Computed values

wurtzite-type ZnO with cadmium substituted on 25% of the cation sites, no applied stress, one SQS realization with cell contents Zn36Cd12O48, uniformly poled (one domain) | DFT-PBEsol (remark: the same calculation in r2SCAN+rVV10 missed its lab check; the gap is narrow, which makes responses unsure) | piezoelectric charge coefficient (d33): 16.9 pm/V | piezoelectric charge coefficient (d31): -8.2 pm/V | piezoelectric charge coefficient (d15): -17.2 pm/V | substrate-clamped piezoelectric response d33,f along c: 7.47 pm/V
wz-AlN:Ca,Sn with 16.7% Ca and 16.7% Sn as percentages of all cation sites, no applied stress, one SQS realization with cell contents Al32Ca8Sn8N48, uniformly poled (one domain) | DFT (LDA) (remark: the same calculation in r2SCAN+rVV10 missed its lab check) | piezoelectric charge coefficient (d33): 9.3 pm/V | piezoelectric charge coefficient (d31): -4.2 pm/V | piezoelectric charge coefficient (d15): -5.5 pm/V | substrate-clamped piezoelectric response d33,f along c: 5.83 pm/V
Mg-doped wurtzite Al0.67Sc0.33N with 6.25% cation substitution and compensating N vacancies on 2.08% of N sites, no applied stress, one SQS realization with cell contents Al29Sc16Mg3N47, uniformly poled (one domain) | r2SCAN+rVV10 (remark: this method missed its lab check) | piezoelectric charge coefficient (d33): 28.4 pm/V | piezoelectric charge coefficient (d31): -9.9 pm/V | piezoelectric charge coefficient (d15): -2.7 pm/V | substrate-clamped piezoelectric response d33,f along c: 14.80 pm/V
wurtzite-type ZnO with magnesium substituted on 16.7% of the cation sites, no applied stress, one SQS realization with cell contents Zn40Mg8O48, uniformly poled (one domain) | r2SCAN+rVV10 (remark: this method missed its lab check) | piezoelectric charge coefficient (d33): 13.6 pm/V | piezoelectric charge coefficient (d31): -6.6 pm/V | piezoelectric charge coefficient (d15): -12.9 pm/V | substrate-clamped piezoelectric response d33,f along c: 6.54 pm/V
polar orthorhombic (Pca21) ZrO2 with Yb on 18.8% of the cation sites and compensating vacancies on 4.69% of the O sites, stress-free, one quasi-random Zr26Yb6O61 cell, single domain, axis 1 the long one and 3 along the polarization as counted from fluorite | DFT (r2SCAN) (remark: not checked against measurements; the polar phase is strongly distorted; functionals disagree widely) | piezoelectric charge coefficient (d33): 1.4 pm/V | substrate-clamped piezoelectric response d33,f along c: 0.66 pm/V
ZrO2:(Sr,Ta) in the polar Pca2₁ phase, on 3.12% and 6.25% of cation sites respectively, fully relaxed, one Zr29Ta2SrO64 special quasirandom structure (SQS), single-domain, x_1 along the long axis and x_3 along P, with P referenced to fluorite | DFT (r2SCAN) (remark: not checked against measurements) | piezoelectric charge coefficient (d33): -1.9 pm/V | piezoelectric charge coefficient (d31): -4.9 pm/V | piezoelectric charge coefficient (d32): -2.8 pm/V | piezoelectric charge coefficient (d15): -3.7 pm/V | piezoelectric charge coefficient (d24): 9.5 pm/V | substrate-clamped piezoelectric response d33,f along c: -4.17 pm/V
wz-AlN:Li,Ti with 2.08% Li and 4.17% Ti as percentages of all cation sites, no applied stress, one SQS realization with cell contents Al45Ti2LiN48, uniformly poled (one domain) | hybrid DFT (HSE06) (remark: the same calculation in r2SCAN+rVV10 missed its lab check) | piezoelectric charge coefficient (d33): 6.4 pm/V | piezoelectric charge coefficient (d31): -2.5 pm/V | piezoelectric charge coefficient (d15): -2.5 pm/V | substrate-clamped piezoelectric response d33,f along c: 4.74 pm/V
polar Pca2₁ ZrO2 containing Pb on 3.12% of cation sites together with compensating O-site vacancies on 1.56% of O sites, fully relaxed, one Zr31PbO63 special quasirandom structure (SQS), single-domain, x_1 along the long axis and x_3 along P, with P referenced to fluorite | hybrid DFT (HSE06) (remark: not checked against measurements) | piezoelectric charge coefficient (d33): -1.2 pm/V | piezoelectric charge coefficient (d31): -4.5 pm/V | piezoelectric charge coefficient (d32): -3.2 pm/V | piezoelectric charge coefficient (d15): -4.3 pm/V | piezoelectric charge coefficient (d24): 7.3 pm/V | substrate-clamped piezoelectric response d33,f along c: -3.38 pm/V